Ti₂VSi₂Ge in No. 65
functional: PBEsol
density of states N(E) averaged over approximately EF ± 0.2 eV: 0.602 states/eV per atom
shear modulus (VRH average): 51.49 GPa
Young's modulus E in the Hill approximation: 138.4 GPa
Drude plasma energy ħω_p averaged over directions: 4.306 eV
ρ × λ (directional average): 11.67 10⁻¹⁶ Ω m²
polycrystalline Poisson's ratio ν (Hill average): 0.344